Calculated properties

Calculations on hexagonal Hf₄ZnAlN₂ [P6̄m2, hexagonal] with v2-sregTM yield a density of states within about 0.4 eV of the Fermi level of 0.316 states/eV per atom.

Calculations on N(O) (site 2 of 3) in orthorhombic Sr₃Cu₂O₅ [Immm, orthorhombic] (1 in 25) with r2SCAN+D4 yield a density of states within about 0.4 eV of the Fermi level of 0.223 states/eV per atom.

Calculations on Ni(Fe) (next to 4 Al and 8 Fe) in tetragonal ordered Fe₃Ga₀.₅Al₀.₅ [P4/mmm, tetragonal] (16.7% Ni) with DFT-PBEsol yield a density of states within about 0.4 eV of the Fermi level of 0.762 states/eV per atom, a spin polarisation near the Fermi level of -39.50 %, a net spin moment of the cell of 11.65 μB and a largest spin moment on one atom of 2.350 μB.

Calculations on tetragonal SrAu₄ZnIn [I4̄m2, tetragonal] with DFT-PBEsol yield a density of states within about 0.4 eV of the Fermi level of 0.329 states/eV per atom.

With BEEF-vdW, we obtain for Hf(Ti) (6-fold site) in hexagonal Ti₄C₃Bi [P6₃/mmc, hexagonal] (12.5% Hf) a density of states within about 0.4 eV of the Fermi level of 0.507 states/eV per atom.

Calculations on Ta(Y) in orthorhombic YSc₄O [Cmcm, orthorhombic] (1 in 4) with DFT-r2SCAN yield a density of states within about 0.4 eV of the Fermi level of 0.968 states/eV per atom.

With r2SCAN+rVV10, we obtain for Pt(Co) (next to 1 Co, 2 Fe, 7 Ni and 2 Pd) in monoclinic Fe₃Co₃PdNi₉ [Pm, monoclinic] (1 in 6) a density of states within about 0.4 eV of the Fermi level of 0.798 states/eV per atom, a spin polarisation near the Fermi level of -66.30 %, a net spin moment of the cell of 41.01 μB and a largest spin moment on one atom of 3.145 μB.

With DFT-r2SCAN, we obtain for tetragonal Ti₂IrPdCu₂Al₂ [P4̄m2, tetragonal] a density of states within about 0.4 eV of the Fermi level of 0.514 states/eV per atom.